BLYP predicts that rhombohedral WV2TaC4 in R3m, No. 160 (remark: doubtful: it includes the strain energy of another functional's geometry) has a formation energy per atom of -0.33 eV/atom.

optB86b-vdW gives orthorhombic Ti2NbAl3 in Cmmm, No. 65 a formation energy per atom of -0.40 eV/atom.

GGA-PBEsol predicts that Mo2RhPt in Pmmm has a formation energy per atom of -0.27 eV/atom.

PBEsol+D3 gives Sr4AsBiO in I4mm a formation energy per atom of -1.77 eV/atom.

r2SCAN+D3(BJ) gives trigonal TiMo3S2Se6 in P3m1, No. 156 a formation energy per atom of -0.91 eV/atom.

r2SCAN+D3(BJ) predicts that rhombohedral Mg2Sc3AlO8 in R-3m, No. 166 (remark: doubtful: it includes the strain energy of another functional's geometry) has a formation energy per atom of -3.49 eV/atom.

HSE gives trigonal LiLuS2 in P-3m1, No. 164 a formation energy per atom of -1.96 eV/atom.

GGA-PBEsol gives orthorhombic La2Co4Ge3As in Amm2, No. 38 a formation energy per atom of -0.68 eV/atom.